tetragonal In₃Ni₄Ti (space group I4/mmm, no. 139) was studied in PBEsol, where its volume equals 14 Å³/atom.